Calculated properties

Pd2LaMg10 (P-1), neutral vacant magnesium site (10-fold site), 26-atom cell, from the pure elements / HSE06 hybrid DFT (remark: doubtful: it includes the strain energy of another functional's geometry) / formation energy: 0.9 eV
In3AsSb2 (Cm), neutral arsenic on the antimony site (next to 5 In and 1 Sb), 24-atom cell, from the pure elements / PET-OMat-S (machine-learned potential) / formation energy: 0.0 eV
ordered Ge0.5Si0.5C (R3m), neutral vacant silicon site, 28-atom cell, from the pure elements / r2SCAN+D3(BJ) / formation energy: 4.3 eV
InNa5S4 (P21/m), neutral sulfur self-interstitial, 40-atom cell, from the pure elements / GGA-PBEsol / formation energy: 0.6 eV
Al12Ga3Zn (P4/mmm), neutral vacant aluminum site (site 1 of 5), 32-atom cell, from the pure elements / r2SCAN meta-GGA (remark: doubtful) / formation energy: 0.3 eV
Fe3CoNi8 (Cmmm), neutral Co-on-Fe antisite (next to 1 Co and 11 Ni), 24-atom cell, from the pure elements / r2SCAN meta-GGA / formation energy: 0.6 eV
Ag4Mg6Ba (P-6m2), neutral silver on the magnesium site (12-fold site), 33-atom cell, from the pure elements / PET-OMat-S (machine-learned potential) / formation energy: 0.1 eV
ordered TiPdNiIn0.5Al0.5 (P-4m2), neutral vacant palladium site, 32-atom cell, from the pure elements / PET-OMat-S (machine-learned potential) / formation energy: 1.5 eV
RuPbTeO6 (P312), neutral lithium interstitial, 27-atom cell, from the pure elements / GGA-PBEsol / formation energy: -2.4 eV
Zn4AgLa2Ge3 (P-4m2), neutral vacant zinc site (site 1 of 3), 30-atom cell, from the pure elements / r2SCAN+SOC (remark: doubtful: it includes the strain energy of another functional's geometry) / formation energy: 0.5 eV
ordered Ge0.125Si0.875 (Pmma), neutral silicon on the germanium site, 32-atom cell, Si-rich / r2SCAN meta-GGA / formation energy: 0.0 eV
Ga6InP2As5 (Cm), neutral arsenic on the gallium site (site 1 of 6), 28-atom cell, from the pure elements / PBEsol+D3(BJ) (remark: doubtful: it includes the strain energy of another functional's geometry) / formation energy: 2.1 eV